* F-covered α-cristobalite SiO2(101), 4.9 F per nm², ligand transfer F* + PCl3 → Cl* + PFCl2, which hands Cl to a top Si atom (originally bonded to 3 O and 1 F), 1.63 nm² cell: r2SCAN+rVV10 (remark: this method missed its lab check on barriers) reaction barrier with respect to the adsorbed reactant 2.18 eV, relative energy of the transition state, with the separated reactants as zero 1.83 eV, energy barrier of the back reaction from the adsorbed products 1.84 eV, overall barrier including desorption (largest rise from any state to a later one) 2.18 eV
* HfB2 [P6/mmm], Cl_i center, another low site, Cl next to 1 B and 3 Hf, 1.28 Å from the nearest ideal B site: r2SCAN Cl Bader charge -1.12 e, volume of the Cl atom's Bader basin 12.3 Å^3
* beta-Si3N4 [P6_3/m], (O_N–V_N) defect complex, on the N site with 3 Si neighbours at a mean 1.73 Å and the N site with 3 Si neighbours at a mean 1.74 Å, net spin 0 μB at charge 0 and 1 μB at charge -1, in a metastable form at charge -1: HISS (remark: such values missed their lab check) full width at half maximum of the emission band at 0 K for hole capture at charge -1 0.61 eV
* wurtzite BeO, S hopping between interstitial positions, path: the lowest for long-range travel, charge -2: HSE06 (remark: not checked against measurements) ΔP_min, lowest principal value of the transition-state elastic dipole tensor less the orientational average of the ground-state one (P > 0 for expansion) -10.2 eV, middle principal value of the elastic dipole difference between the transition state and the orientational average of the ground state, positive for expansion -4.0 eV, highest principal value of the activation elastic dipole tensor (saddle point minus orientation-averaged ground state, positive for expansion) 25.8 eV
* GaSb (110) surface, otherwise clean, reaction SiH3* → SiH2* + H* (decomposition of an adsorbed fragment; the group's H moves to a surface Ga atom that is two bonds from its site, and its Si atom bonds to a surface Sb atom that is bonded to its site) at two bonded surface atoms (Ga-SiH3 and Sb-H), 1.58 nm² cell: r2SCAN+rVV10 (remark: this method missed its lab check on barriers) forward activation energy 1.33 eV, reverse activation energy 0.63 eV
* CH3 adsorbed on Ru/Si-terminated CsCl-type RuSi(110) precovered with 2.1 tmm per nm², 0.97 nm² cell, tmm: trimethylenemethane: RPBE//rev-vdW-DF2 (remark: the same calculation in rev-vdW-DF2 missed its lab check on clean surfaces) adsorption energy E_ads (negative = bound) -1.34 eV, adsorption energy relative to that on the clean surface (positive = destabilized) 0.00 eV
* bare Rh(111), Si atom (bonded to 4 Br) of intact adsorbed SiBr4, coverage 1.01 per nm²: r2SCAN ΔSCF on r2SCAN+rVV10 geometries (remark: not checked against measurements; at best metastable, as a reacted form is lower) Si 2p3/2 BE shift from Si with 4 bonded Br neighbors in SiBr4 vapor (WF of the adsorbate-free surface added) -2.34 eV, silicon 2p3/2 chemical shift (initial-state part, relative to silicon bonded to 4 Br in SiBr4 vapour, after adding the work function of the surface without adsorbates) 0.99 eV, final-state (FS) term of the Si 2p3/2 CLS (ref. Si bound to 4 Br in SiBr4 gas, adsorbate-free surface WF added) -3.33 eV
* Cu substituting for one Al atom at a depth of 5.7 Å in Al-terminated NiAl(100): RPBE on rescaled rev-vdW-DF2 geometries (remark: the same calculation in rev-vdW-DF2 missed its lab check on pure metals; the clean slab may be magnetic) formation energy of substitutional Cu on the Al site (referenced to the elemental solids) 1.05 eV
* IrO2 [P4_2/mnm], Be_Ir center, rich limits set by the pure elements or spontaneous vacancies, ignoring other compounds: optB86b-vdW on r2SCAN geometries (remark: not checked against measurements) heat of solution of bulk beryllium at the Ir-rich limit -2.57 eV, heat of solution of bulk beryllium at the O-rich limit -5.41 eV
* O_i in a-In-Ga-Zn-O (In:Ga:Zn = 3:2:1), at a site where it rests at charge 0 as a peroxide ion, with O bonded to Ga at 1.88 Å, In at 2.26 Å, and O bonded to In at 2.10 Å, In at 2.24 Å: HSE06 (relaxed in HSE06) (remark: a learned potential made the glass; not checked against measurements, and a related check on crystals missed; the RPA puts such levels lower in energy; one site in one model) (0/2−) defect level below the bottom of the conduction band 0.90 eV
* diamond cubic Si [Fd-3m], Bi on Si's site next to interstitial Si, net spin 1 μB at charge 0 and 0 μB at charge -1: DD-r2SCAN (remark: it has rearranged away from the named sites) mass-weighted atomic displacement between the relaxed 0 and -1 charge states 0.91 amu^½ Å, largest shift in atomic position between the relaxed 0 and -1 charge states 0.06 Å
* Si diffusion along the Σ5(210)[001] STGB in fcc Ir: RPBE (remark: the same calculation in r2SCAN missed its lab check) energy barrier for migration along [001] of the pair formed by Si on an Ir site and an Ir vacancy 1.26 eV, energy barrier for migration along [1-20] of the pair formed by Si on an Ir site and an Ir vacancy 1.89 eV, silicon interstitial or interstitialcy migration barrier in the [001] direction 1.66 eV, silicon interstitial or interstitialcy migration barrier in the [1-20] direction 2.01 eV
* Zn2SnO4 (P4122) with Hf on 25% of the Sn sites (3.1×10²¹ cm⁻³), periodic array of neutral dopants, at the undoped r2SCAN lattice, no spin-orbit coupling: TASK on r2SCAN geometries (remark: the same calculation in HSE06 missed its lab check) calculated bandgap shift upon doping, measured between the host-like band edges 0.328 eV
* Co on the Al site at the coincidence interface between Al3Sc(111) and N-terminated TiN(111), one solute atom per 0.87 nm², matched at 1:4 surface cells, rotated by 0°, TiN strained by -3.4% and -3.4%: PBEsol (remark: not checked against measurements; an idealized interface, with no sites tried inside the TiN) solute segregation energy to the energetically preferred site from a substitutional site in bulk Al3Sc (negative if bound) -0.03 eV
* NbAl3 [I4/mmm], interstitial Cl, under 1 bar of Cl2, if no compound forms: r2SCAN+rVV10 on rescaled r2SCAN geometries (remark: not checked against measurements) log10 of the chlorine solubility (atoms per host atom) at 100 °C -72.7, log10 of the chlorine solubility (atoms per host atom) at 400 °C -42.1, log10 of the chlorine solubility (atoms per host atom) at 800 °C -27.9
* vapor-phase conversion of MoF5 and SiH(CH3)3 into MoHF4 and SiF(CH3)3 by exchange of ligands: ωB97M-V//ωB97X-D3(BJ) (remark: not checked against measurements) ΔH_rxn at 298 K -70.4 kJ mol⁻¹, reaction free energy ΔG at 100 °C and 1 bar -69.9 kJ mol⁻¹, reaction free energy ΔG at 200 °C and 1 bar -70.1 kJ mol⁻¹, reaction free energy ΔG at 300 °C and 1 bar -70.4 kJ mol⁻¹, reaction free energy ΔG at 400 °C and 1 bar -70.8 kJ mol⁻¹